DFT results

an extra Pt atom in amorphous Si2N2O, charge +2, mean over cells' lowest sites by DFT-r2SCAN (remark: this method missed its lab check; a learned potential made the glass; the guest binds to a flaw of the glass in some cells) => distance from Pt to its nearest atom 2.04 Å